Calculated properties

Task: estimate the r²SCAN molecular dynamics result for the recoil ejection of Cl from the surface of initially bare Ge(100), with buckled dimers (p(2×2)), then modified (added HCl: 0.8 per nm²) (kick along the outward normal to the Cl atom, which has 1 Cl-Ge bond to the surface and is outermost, 1.28 nm² cell at 0 K, one trajectory after a recoil of 4.011 eV).
Answer: kinetic energy of the Cl along the normal (at 13.13 fs) 3.11 eV, kinetic energy of the Cl along the normal (at 24.12 fs) 2.27 eV, kinetic energy of the Cl along the normal (at 41.72 fs) 1.40 eV, kinetic energy of the Cl along the normal (at 61.52 fs) 0.93 eV and kinetic energy of the Cl along the normal (at 83.52 fs) 0.71 eV

Q: What does r²SCAN molecular dynamics give for the recoil ejection of Cl from the surface of initially bare TiN(111), ending in Ti, then modified (N replaced by 3 Cl: 3.2 per nm²) (kick along the outward normal to the Cl atom, which has 3 Cl-Ti bonds to the surface and is outermost, 0.93 nm² cell at 0 K, one trajectory after a recoil of 5.047 eV)?
A: The kinetic energy of the Cl along the normal (at 107.48 fs) is 0.84 eV.